- Co4Pd3Ni [Amm2, #38], -2% equibiaxial strain in (001): PBEsol volume 11.9 Å³/atom
- RhCo2 [P-6m2], -2% uniaxial strain along [0001]: MACE-MPA-0 (machine-learned potential) volume 12.2 Å³/atom
- SnGeO2 [Pmn21]: r²SCAN+rVV10 volume 17.5 Å³/atom
- TiWRu3Ni3 [Pmm2], +4.5% biaxial strain in the (100) plane: PBE volume 13.5 Å³/atom
- Hf3V2N5 [R-3m, #166]: PBE volume 10.6 Å³/atom
- TiNbGe2Si2 [F222, #22]: AM05 volume 14.9 Å³/atom
- InGaPAs [R3m, #160]: GFN1-xTB (tight binding) volume 24.4 Å³/atom
- In2Ga3As5 [R3m]: PET-MAD-S 1.6+D3(BJ) (machine-learned potential) volume 24.7 Å³/atom
- LuInGa2O6 [P-3m1, #164], -1% equibiaxial strain in (0001): PBEsol volume 11.5 Å³/atom
- Li2Zn [R3m, #160]: PET-OMAD-S (machine-learned potential) volume 15.7 Å³/atom
- L12 AgAu3, +1.5% equibiaxial strain in (001): EAM (force field) volume 16.9 Å³/atom
- NbMoTe4 [P21/m, #11]: rVV10 volume 27.1 Å³/atom
- NbSnPtS6 [Cm], -1.6% biaxial strain in the (010) plane: PBE+D3(BJ) volume 19.4 Å³/atom
- PbRuO3 [I4/mcm]: SevenNet-0 (machine-learned potential) volume 12.7 Å³/atom
- Sn3Si2C3 [Pm, #6]: PBEsol volume 16.9 Å³/atom
- Ti2SiO6 [C2, #5], under uniaxial strain of -3% in the [001] direction: PBEsol volume 16.2 Å³/atom